First-principles data

Within r²SCAN+rVV10//rev-vdW-DF2, the CH3N(CH3)CH2CHN(CH3)CH3* → CH3N(CH3)CH2CH* + N(CH3)2* step on the Ni/Si-terminated NiSi(010) slab (bulk axes ordered b < a < c) (remark: the same calculation in rev-vdW-DF2 missed its lab check) is found to have a forward barrier E_a,fwd, referenced to the adsorbed reactant of 0.80 eV.
the reaction HCHO* → HCO* + H* on Ir(111) precovered with 1.9 (Cp) per nm² (1.61 nm² cell) was studied in r²SCAN+rVV10//rev-vdW-DF2 (remark: the same calculation in rev-vdW-DF2 missed its lab check on clean surfaces' barriers; the layer has a lower arrangement that the search missed; the saddle is mainly another motion than the bond's breaking), where its forward barrier E_a,fwd, referenced to the adsorbed reactant equals 0.16 eV and its reverse activation barrier from the separately adsorbed products equals 0.83 eV.
Within optB88-vdW//rev-vdW-DF2, the decomposition of adsorbed Si3H8 to adsorbed SiH3SiH2SiH2 and adsorbed H on silicon-terminated Mo3Si(110) with 8.9 preadsorbed silicon atoms per square nanometer (simulation cell of 1.35 nm² in the surface plane) (remark: the same calculation in rev-vdW-DF2 missed its lab check on clean surfaces' barriers) is found to have a forward barrier E_a,fwd, referenced to the adsorbed reactant of 0.53 eV, a reverse activation barrier from the separately adsorbed products of 1.22 eV and a transition-state level on the energy profile, with the gas-phase reactant as zero of -0.18 eV.
the reaction NiCpN* → NiN* + (Cp)* on Al-terminated Ni2Al3(10-11) was studied in optB88-vdW//rev-vdW-DF2 (remark: the same calculation in rev-vdW-DF2 missed its lab check; the surface itself rearranges; only an estimate, as no saddle converged; further bonds break past the saddle), where its forward barrier E_a,fwd, referenced to the adsorbed reactant equals 0.94 eV.
Within rev-vdW-DF2, the reaction Rh(CH2CHCH2)3* → Rh(CH2CHCH2)2* + CH2CHCH2* on Rh(211) precovered with 7.9 O per nm² (1.78 nm² cell) (remark: this method missed its lab check on clean surfaces' barriers) is found to have a forward barrier E_a,fwd, referenced to the adsorbed reactant of 0.29 eV and a transition-state level on the energy profile, with the gas-phase reactant as zero of -1.65 eV.
the elementary step cyclo[C(CH3)CH2CH2CH2CH2]* → cyclo[C(CH3)CH2CH2CH2CH]* + H* on ScSi(010) (Sc/Si termination, lattice parameters c < a < b) was studied in rev-vdW-DF2 (remark: this method missed its lab check), where its forward barrier E_a,fwd, referenced to the adsorbed reactant equals 0.76 eV.
Within r²SCAN+rVV10//rev-vdW-DF2, the surface reaction MoO2Br2_ads → MoO2Br_ads + Br_ads on Mo(321) with 12.6 × 10¹⁴ cm⁻² of preadsorbed NH (simulation cell of 1.11 nm² in the surface plane) (remark: the same calculation in rev-vdW-DF2 missed its lab check on clean surfaces' barriers; it may split as it lands; a ligand has nearly left the adsorbed molecule) is found to have a forward barrier E_a,fwd, referenced to the adsorbed reactant of 0.18 eV.
Within r²SCAN+rVV10//rev-vdW-DF2, the reaction AlH(CH3)2* → Al(CH3)2* + H* on Al-terminated γ-TiAl(110) precovered with 4.4 N(CH3)2 per nm² (simulation cell of 1.37 nm² in the surface plane) (remark: the same calculation in rev-vdW-DF2 missed its lab check on clean surfaces' barriers; the layer rearranges into a higher form than its reference, and a lower one may exist; an adsorbed state may be short-lived; the slab's lower magnetic state isn't used) is found to have a forward barrier E_a,fwd, referenced to the adsorbed reactant of 0.02 eV.
Within rev-vdW-DF2, the reaction HfI* → Hf* + I* on Hf/N-terminated HfN(100) (remark: this method missed its lab check; the top lies below the separated reactants or products) is found to have a forward barrier E_a,fwd, referenced to the adsorbed reactant of 0.48 eV.
the reaction CH3NCH* → CH3NC* + H* on Al/Ru-terminated RuAl(110) was studied in rev-vdW-DF2 (remark: this method missed its lab check), where its forward barrier E_a,fwd, referenced to the adsorbed reactant equals 0.69 eV.
the surface reaction CH3CH2I_ads → C2H5_ads + I_ads on Ru(0001) with 2.9 × 10¹⁴ cm⁻² of preadsorbed CH2CHCH2 (simulation cell of 1.02 nm² in the surface plane) was studied in optB88-vdW//rev-vdW-DF2 (remark: the same calculation in rev-vdW-DF2 missed its lab check on clean surfaces' barriers; the program warned about an electronic state), where its forward barrier E_a,fwd, referenced to the adsorbed reactant equals 0.23 eV, its reverse activation barrier from the separately adsorbed products equals 1.73 eV and its change in transition-state energy from the clean surface, with both energies relative to the gas equals 0.33 eV.
Within r²SCAN+rVV10//rev-vdW-DF2, the reaction CH2CHCH2* → CH2CCH2* + H* on Si-terminated NiSi2(111) precovered with 5.2 CH3 per nm² (1.15 nm² cell) (remark: the same calculation in rev-vdW-DF2 missed its lab check on clean surfaces' barriers) is found to have a forward barrier E_a,fwd, referenced to the adsorbed reactant of 1.17 eV, a reverse activation barrier from the separately adsorbed products of 1.09 eV and a change in transition-state energy from the clean surface, with both energies relative to the gas of 0.45 eV.